DFT results

LAK on r2SCAN geometries predicts that a Ga atom (neighbours O at 1.81, 1.83, 1.86 and 1.89 Å; nearest metal Zn at 2.68 Å; 3.72 Å from the defect) at an O vacancy (charge +1; the missing O was bonded to 2 Ga and 1 Zn; nearest metals Ga at 1.8 Å, Zn at 2.0 Å, Ga at 2.6 Å, Ga at 3.0 Å and Zn at 3.5 Å) in amorphous InGaZnO4 (cooled at 3 K/ps) (remark: a learned potential made the glass; this form is never the stable one in HSE06) has a N$_{s}$↑ − N$_{s}$↓ in the atom's PAW sphere of 0.003 electrons, a p-orbital spin population in the atom's PAW sphere of 0.003 electrons and a net spin of d character in the atom's projector augmented-wave sphere of 0.001 electrons.

r²SCAN predicts that a Ga atom (neighbours O at 1.85, 1.89, 2.01 and 2.16 Å; nearest metal In at 3.00 Å; 1.78 Å from the defect) with the most spin in its sphere at an O vacancy (charge +1; the missing O was bonded to 1 In, 1 Ga and 1 Zn; nearest metals Ga at 1.8 Å, In at 2.3 Å, Zn at 2.6 Å, Ga at 3.4 Å and Zn at 3.5 Å) in a-InGaZnO (In:Ga:Zn = 2:1:1) (remark: a learned potential made the glass; it may ionize in a larger cell; this form is never the stable one in HSE06) has a N$_{s}$↑ − N$_{s}$↓ in the atom's PAW sphere of 0.093 electrons, a p-orbital spin population in the atom's PAW sphere of 0.082 electrons and a net spin of d character in the atom's projector augmented-wave sphere of 0.003 electrons.

LAK on r2SCAN geometries predicts that an O atom (neighbours Ga at 1.90 Å (which has 4 O), Ga at 1.91 Å (3 O), Zn at 2.05 Å (4 O), Zn at 2.30 Å (5 O); 2.41 Å from the defect) at an O vacancy (charge +1; the missing O was bonded to 2 Ga and 1 Zn; nearest metals Ga at 1.6 Å, Ga at 1.8 Å, Zn at 2.5 Å, Ga at 3.0 Å and Zn at 3.3 Å) in amorphous Ga-Zn oxide (Ga:Zn = 1:1) (remark: a learned potential made the glass; this form is never the stable one in HSE06) has a N$_{s}$↑ − N$_{s}$↓ in the atom's PAW sphere of 0.008 electrons and a p-orbital spin population in the atom's PAW sphere of 0.053 electrons.

r²SCAN gives an O atom (neighbours Ga at 1.85 Å (which has 5 O), Zn at 2.01 Å (5 O), In at 2.20 Å (5 O), In at 2.26 Å (6 O); 2.84 Å from the defect) at an O vacancy (charge +1; the missing O was bonded to 2 In and 2 Ga; nearest metals Ga at 1.9 Å, In at 2.0 Å, In at 2.6 Å, Ga at 2.7 Å and Zn at 3.0 Å) in a-InGaZnO (In:Ga:Zn = 2:3:1) (remark: a learned potential made the glass; this form is never the stable one in HSE06) a N$_{s}$↑ − N$_{s}$↓ in the atom's PAW sphere of 0.005 electrons and a p-orbital spin population in the atom's PAW sphere of 0.056 electrons.

HSE06 on r2SCAN geometries gives a Zn atom (neighbours O at 1.90, 1.98 and 2.00 Å; nearest metal Ga at 2.68 Å; 1.94 Å from the defect) at an O vacancy (charge +1; the missing O was bonded to 1 Ga and 3 Zn; nearest metals Ga at 1.5 Å, Zn at 1.9 Å, Zn at 2.2 Å, Zn at 2.3 Å and Zn at 3.4 Å) in amorphous Ga-Zn-O with Ga:Zn = 1:5 (remark: a learned potential made the glass; this form is never the stable one in HSE06) a N$_{s}$↑ − N$_{s}$↓ in the atom's PAW sphere of 0.036 electrons, a p-orbital spin population in the atom's PAW sphere of 0.052 electrons and a net spin of d character in the atom's projector augmented-wave sphere of 0.012 electrons.

r²SCAN predicts that a Ga atom (neighbours O at 1.79, 1.85 and 1.86 Å; nearest metal In at 2.93 Å; 1.66 Å from the defect) with the most spin in its sphere at an O vacancy (charge +1; the missing O was bonded to 2 In and 1 Ga; nearest metals Ga at 1.7 Å, In at 1.9 Å, In at 2.7 Å, Ga at 3.1 Å and Ga at 3.3 Å) in amorphous In-Ga-O with In:Ga = 1:1 (remark: a learned potential made the glass; this form is never the stable one in HSE06) has a N$_{s}$↑ − N$_{s}$↓ in the atom's PAW sphere of 0.062 electrons, a p-orbital spin population in the atom's PAW sphere of 0.088 electrons and a net spin of d character in the atom's projector augmented-wave sphere of 0.012 electrons.

LAK on r2SCAN geometries predicts that a Zn atom (neighbours O at 1.93, 1.96, 1.97 and 2.02 Å; nearest metal Zn at 2.97 Å; 2.41 Å from the defect) at interstitial H (charge 0; as H on metal; nearest metals Zn at 1.7 Å, Zn at 1.7 Å, Zn at 2.4 Å, Zn at 2.5 Å and Zn at 2.9 Å) in amorphous In-Zn oxide (In:Zn = 1:5) (remark: a learned potential made the glass; the structure isn't a minimum in HSE06; this form is never the stable one in HSE06) has a N$_{s}$↑ − N$_{s}$↓ in the atom's PAW sphere of -0.002 electrons, a p-orbital spin population in the atom's PAW sphere of -0.002 electrons and a net spin of d character in the atom's projector augmented-wave sphere of 0.007 electrons.

LAK on r2SCAN geometries predicts that an O atom (neighbours Zn at 1.88 Å (which has 3 O), In at 2.13 Å (5 O), In at 2.26 Å (6 O), In at 2.41 Å (5 O); 2.52 Å from the defect) at an O vacancy (charge +1; the missing O was bonded to 2 In and 2 Zn; nearest metals Zn at 1.8 Å, In at 2.1 Å, Zn at 2.2 Å, In at 2.9 Å and Zn at 3.0 Å) in amorphous In-Zn oxide (In:Zn = 1:3) (remark: a learned potential made the glass; it may ionize in a larger cell; this form is never the stable one in HSE06) has a N$_{s}$↑ − N$_{s}$↓ in the atom's PAW sphere of 0.006 electrons and a p-orbital spin population in the atom's PAW sphere of 0.051 electrons.

r²SCAN gives an In atom (neighbours O at 2.04, 2.06, 2.20, 2.25, 2.43 and 2.45 Å; nearest metal Zn at 2.94 Å; 5.48 Å from the defect) at an O vacancy holding one H (charge 0; as H on metal; the missing O was bonded to 3 In and 1 Ga; nearest metals In at 1.8 Å, In at 1.9 Å, In at 2.5 Å, In at 3.3 Å and In at 3.4 Å) in a-InGaZnO (In:Ga:Zn = 4:1:1) (remark: a learned potential made the glass; it may ionize in a larger cell; this form is never the stable one in HSE06) a N$_{s}$↑ − N$_{s}$↓ in the atom's PAW sphere of 0.002 electrons, a p-orbital spin population in the atom's PAW sphere of 0.001 electrons and a net spin of d character in the atom's projector augmented-wave sphere of 0.001 electrons.

HSE06 on r2SCAN geometries gives an In atom (neighbours O at 2.13, 2.14, 2.15, 2.15, 2.27 and 2.36 Å; nearest metal Zn at 3.08 Å; 6.1 Å from the defect) at an O vacancy holding one H (charge 0; as H on metal; the missing O was bonded to 4 Zn; nearest metals Zn at 1.7 Å, Zn at 1.8 Å, Zn at 2.3 Å, Zn at 3.2 Å and Zn at 3.4 Å) in amorphous In-Zn-O with In:Zn = 1:2 (remark: a learned potential made the glass; this form is never the stable one in HSE06) a N$_{s}$↑ − N$_{s}$↓ in the atom's PAW sphere of 0.001 electrons, a p-orbital spin population in the atom's PAW sphere of 0.000 electrons and a net spin of d character in the atom's projector augmented-wave sphere of 0.000 electrons.

HSE06 on r2SCAN geometries gives an In atom (neighbours O at 2.08, 2.09, 2.14, 2.26 and 2.28 Å; nearest metal In at 3.20 Å; 2.19 Å from the defect) at an O vacancy (charge +1; the missing O was bonded to 4 In; nearest metals In at 2.2 Å, In at 2.2 Å, In at 2.3 Å, In at 2.3 Å and In at 3.4 Å) in a-InGaZnO (In:Ga:Zn = 10:1:1) (remark: a learned potential made the glass; it may ionize in a larger cell; this form is never the stable one in HSE06) a N$_{s}$↑ − N$_{s}$↓ in the atom's PAW sphere of 0.016 electrons, a p-orbital spin population in the atom's PAW sphere of 0.014 electrons and a net spin of d character in the atom's projector augmented-wave sphere of 0.005 electrons.

HSE06 on r2SCAN geometries gives an In atom (neighbours O at 2.12, 2.15, 2.17, 2.20 and 2.24 Å; nearest metal Ga at 2.96 Å; 2.19 Å from the defect) at an O vacancy (charge +1; the missing O was bonded to 2 In and 2 Zn; nearest metals Zn at 1.8 Å, Zn at 1.9 Å, In at 2.2 Å, In at 2.6 Å and Ga at 3.3 Å) in amorphous In-Ga-Zn oxide (In:Ga:Zn = 2:1:2) (remark: a learned potential made the glass; it may ionize in a larger cell; this form is never the stable one in HSE06) a N$_{s}$↑ − N$_{s}$↓ in the atom's PAW sphere of 0.011 electrons, a p-orbital spin population in the atom's PAW sphere of 0.011 electrons and a net spin of d character in the atom's projector augmented-wave sphere of 0.006 electrons.

r²SCAN gives an O atom (neighbours Ga at 1.90 Å (which has 3 O), Ga at 1.91 Å (4 O), Ga at 1.97 Å (4 O); 2.18 Å from the defect) at an O vacancy (charge +1; the missing O was bonded to 3 Ga; nearest metals Ga at 1.9 Å, Ga at 1.9 Å, Ga at 2.1 Å, Ga at 3.5 Å and Ga at 3.6 Å) in a-InGaZnO (In:Ga:Zn = 1:3:2) (remark: a learned potential made the glass; this form is never the stable one in HSE06) a N$_{s}$↑ − N$_{s}$↓ in the atom's PAW sphere of 0.009 electrons and a p-orbital spin population in the atom's PAW sphere of 0.044 electrons.

LAK on r2SCAN geometries gives an In atom (neighbours O at 2.10, 2.13, 2.16, 2.26, 2.27 and 2.29 Å; nearest metal In at 3.13 Å; 4.31 Å from the defect) at an O vacancy (charge +1; the missing O was bonded to 1 In and 2 Ga; nearest metals Ga at 1.7 Å, In at 2.1 Å, Ga at 2.1 Å, Ga at 3.2 Å and In at 3.2 Å) in amorphous In-Ga-O with In:Ga = 3:1 (remark: a learned potential made the glass; this form is never the stable one in HSE06) a N$_{s}$↑ − N$_{s}$↓ in the atom's PAW sphere of 0.003 electrons, a p-orbital spin population in the atom's PAW sphere of 0.002 electrons and a net spin of d character in the atom's projector augmented-wave sphere of 0.001 electrons.

LAK on r2SCAN geometries predicts that an H atom (neighbours Zn at 2.04 Å (which has 5 O), Ga at 2.14 Å (5 O); nearest O at 2.18 and 2.36 Å) with the most spin in its sphere at interstitial H (charge 0; as H on metal; nearest metals Zn at 2.0 Å, Ga at 2.1 Å, Ga at 2.6 Å, Ga at 2.9 Å and Ga at 3.2 Å) in a-InGaZnO (In:Ga:Zn = 1:4:1) (remark: a learned potential made the glass; this form is never the stable one in HSE06) has a N$_{s}$↑ − N$_{s}$↓ in the atom's PAW sphere of 0.299 electrons.

r²SCAN predicts that an O atom (neighbours Ga at 1.85 Å (which has 4 O), Zn at 1.91 Å (4 O), Ga at 1.92 Å (5 O); 2.63 Å from the defect) at an O vacancy (charge +1; the missing O was bonded to 3 Ga; nearest metals Ga at 1.9 Å, Ga at 2.1 Å, Ga at 2.4 Å, Ga at 2.8 Å and Zn at 3.1 Å) in amorphous Ga-Zn-O with Ga:Zn = 2:1 (remark: a learned potential made the glass; this form is never the stable one in HSE06) has a N$_{s}$↑ − N$_{s}$↓ in the atom's PAW sphere of 0.005 electrons and a p-orbital spin population in the atom's PAW sphere of 0.062 electrons.